Calculated properties

Mo(PF3)2–MoSi2(110) adsorption system (tetragonal substrate, molybdenum/silicon surface termination) / rev-vdW-DF2 (remark: this method missed its lab check; a ligand is bound by another atom than usual) / formation energy relative to Mo(s), HF(g), PH3(g) and H2(g) -4.18 eV
the gas-phase protolysis Sc(Me-amd)Cp2 + HI → Sc(Me-amd)CpI + CpH, Me-amd: N,N'-dimethylacetamidinate / r2SCAN-D4//ωB97X-D3(BJ) (remark: the same calculation in ωB97M-V missed its lab check on transition metals' reaction enthalpies) / 298 K reaction enthalpy -24.4 kJ/mol
W/Ir(111) (single adatom, B step, triangular microfacet) / transition-state theory on PBEsol with r2SCAN+rVV10's prefactor (remark: the same calculation in r2SCAN+rVV10 missed its lab check on barriers; the adatom is metastable, as it's lower once it enters or rearranges the surface; the prefactor is assumed, and may be tenfold off) / exchange rate per path for step descent at 25 °C 1.1e+06 s⁻¹ / exchange rate per path for step descent at 100 °C 2.2e+07 s⁻¹ / exchange rate per path for step descent at 250 °C 6.6e+08 s⁻¹ / exchange rate per path for step descent at 400 °C 4.3e+09 s⁻¹
a-InGaZnO4 functionalized with OH at 6.9 groups/nm², C atom (in C2H6AlO; bonded to 3 H and C) of the adsorbed product of the step O-AlEt2* + H2O → O-AlEt(OH)* + C2H6 (earlier: AlEt3 monomer binds at O-H and loses Et as C2H6), areal coverage of 0.86 per square nanometer / HSE06 ΔSCF on r2SCAN+rVV10 geometries (remark: its lab check passed, but had no case like this; one small patch, and a learned potential made the glass; the surface is metastable, as it has a lower form; the product may have lower forms) / C 1s binding energy (referenced to the vacuum level of the adsorbate-free surface, calibrated to one measured line) 289.18 eV
gaseous TaCl5(NHMe2), name: pentachloro(dimethylamine)tantalum / binary-encounter-Bethe (BEB) theory on G0W0 levels//ωB97X-D3(BJ) (remark: not checked against measurements) / k_ion (Maxwellian electrons, kBT = 2 eV) 5.8e-16 m³/s / k_ion (Maxwellian electrons, kBT = 3 eV) 5.6e-15 m³/s / k_ion (Maxwellian electrons, kBT = 5 eV) 4e-14 m³/s / k_ion (Maxwellian electrons, kBT = 10 eV) 2.1e-13 m³/s
TiN(001)/m-HfO2(010)/TiN(001) (+7.5 O/nm²), added N atom (bonded to 2 Ti at 1.78 to 1.96 Å and 1 Hf at 2.05 Å; 1.5 Å into the monoclinic HfO2(010) from the electrode's outer plane) at N on O's site (1.5 Å into the monoclinic HfO2(010) from the electrode's outer plane) in a stack / PBEsol ΔSCF on r2SCAN geometries (remark: atoms' shifts narrowly missed their lab check; one small model of the interface; includes a wider rearrangement of the stack) / N 1s core-electron binding energy (CEBE) from the Fermi level, with one-line calibration to experiment 395.68 eV / N 1s core-electron binding energy (CEBE) minus its mean inside the electrode without the defect -1.61 eV / initial-state part of ΔEB(N 1s) w.r.t. the mean EB of interior electrode sites with the defect absent -1.78 eV / contribution of final-state effects to the nitrogen 1s XPS shift from the mean peak position inside the electrode of the defect-free system 0.17 eV
beta-silicon nitride, Si on the N site complexed with C substituting for N, charge -1, spin 1/2, on the N site with 3 Si at a mean 1.73 Å and the N site with 3 Si at a mean 1.73 Å, about C1 symmetry, nucleus: Si with 1 C at 1.95 Å and 3 Si at 2.11 to 2.19 Å, part of the defect, 2.11 Å from the atom with the most spin / PBEsol on HSE06 geometries (remark: this charge is never the stable one; the isotropic part lacks core polarization) / isotropic ²⁹Si hyperfine parameter A_iso -52.3 MHz / anisotropic ²⁹Si hyperfine constant b (A∥ = a + 2b) -6.89 MHz
1 ML H(fcc)/Ru(0001), surface Ru atom (bonded to 3 H and 9 Ru, and to Al of the adsorbate; 0.1 Å above the adsorbate-free surface's top heavy atom) beside intact adsorbed Al(NMe2)3, areal coverage of 0.99 per square nanometer / r2SCAN ΔSCF on r2SCAN+rVV10 geometries (remark: its lab check passed, but had no case like this; a bond of the surface opens) / EB(Ru 3d5/2) (EF = 0, calibrated to one experimental line) 279.87 eV / XPS chemical shift of Ru 3d5/2 from the substrate component -0.13 eV / ΔBE_initial(Ru 3d5/2) vs. substrate peak -0.22 eV / final-state (screening) contribution to the Ru 3d5/2 binding energy shift from the substrate line 0.09 eV
hydroxylated monoclinic ZrO2 (-111) facet with 4.5 μ-OH groups per nm², Cl atom (bonded to B, and to Zr of the surface; one of 2 alike) of intact adsorbed BCl3, areal coverage of 0.75 per square nanometer / r2SCAN ΔSCF on r2SCAN+rVV10 geometries (remark: its lab check passed, but had no case like this; a bond of the surface opens) / Cl 2p3/2 binding energy (referenced to the vacuum level of the adsorbate-free surface, calibrated to one measured line) 204.47 eV
F-terminated Si(100)-(2×1), one F per dimer atom, etch step (*Si)GeF3 → *SiF + GeF2(g) (GeF2 leaving; once the site has reacted with 2 F2; Ge in place of the reacting Si atom), simulation cell with a 1.18 nm² cross-section parallel to the surface / transition-state theory on ωB97M-V//r2SCAN+rVV10 with a CCSD(T) cluster correction (remark: r2SCAN+rVV10 missed its lab check on barriers) / log10 k for crossing the barrier at 25 °C (k in s⁻¹) -9.5 / log10 k for crossing the barrier at 250 °C (k in s⁻¹) 0.2 / log10 k for crossing the barrier at 600 °C (k in s⁻¹) 5.4
titanium diboride in P6/mmm, #191, Zr substituting for Ti, element-rich limits at μi = μi(pure element) or where a vacancy formation energy reaches zero, other compounds neglected / optB86b-vdW on r2SCAN geometries (remark: not checked against measurements; may not be converged with the cell's size) / heat of solution of bulk zirconium at the Ti-rich limit 0.68 eV / heat of solution of bulk zirconium at the B-rich limit -2.61 eV
Ag(111) slab, initially bare, with N surface coverage of 4.6 atoms per square nanometre, reaction NH3(g) → N(surface) + 3/2 H2(g), simulation cell with a 0.86 nm² cross-section parallel to the surface / rev-vdW-DF2//r2SCAN+rVV10 (remark: r2SCAN+rVV10 missed its lab check; a rebuilt layer, which a real surface needn't reach) / mean ΔE_rxn from zero up to this coverage 3.50 eV
reaction Ti(C6H6)2(g) + 3 AlH3(N(CH3)3)(g) → Al3Ti(s) + C6H6(g) + 3 N(CH3)3(g) + CH3CH2CH3(g) + 5/4 C2H4(g) + 1/2 CH4(g) / CCSD(T) with measured sublimation enthalpies and rev-vdW-DF2's formation energy of the solid / 298 K reaction enthalpy -2.80 eV
single Sn adatom at an A step (with a square microfacet) of Hf(0001) / transition-state theory on r2SCAN+rVV10 with PBEsol's prefactor (remark: this method missed its lab check on barriers; the slab's magnetism may be an artefact; the prefactor is assumed, and may be tenfold off) / exchange rate per path for step descent at 25 °C 220000 s⁻¹ / exchange rate per path for step descent at 100 °C 5.3e+06 s⁻¹ / exchange rate per path for step descent at 250 °C 2e+08 s⁻¹ / exchange rate per path for step descent at 400 °C 1.5e+09 s⁻¹
gallium arsenide, S substituting for As complexed with Ga on the As site, charge +1, spin 1, about Cs symmetry, nucleus: Ga with 4 Ga at 2.39 to 2.52 Å, part of the defect and with the most spin / DD-PBE0 on HSE06 geometries (remark: the ground state is unsure; the isotropic part lacks core polarization) / isotropic hyperfine parameter a(⁶⁹Ga) -58.3 MHz / axial hyperfine coupling constant b of ⁶⁹Ga (with A∥ = a + 2b) -35.3 MHz
SiO2 (amorphous, F coverage 4.1 nm⁻²), etch step (*O)SiF3 + HF(g) → *OH + SiF4(g) (HF breaking the last Si-O back bond; once the site has reacted with 2 HF), reaction site: Si, initial bonds to F: 1.56, 1.57 and 1.57 Å, to O: 1.60 Å, bond broken: 1.60 Å, cell area: 1.45 nm² / r2SCAN+rVV10 (remark: one edge is a state of the slab's back; one patch of a glass that a learned potential made; one site of one small amorphous model; the surface is metastable, as it has a lower form) / pre-reaction highest occupied energy level of the slab with respect to vacuum -8.70 eV / vacuum-referenced lowest unoccupied eigenvalue of the slab prior to the step -2.14 eV / vacuum-aligned highest occupied level of the product slab, free of gaseous products -8.48 eV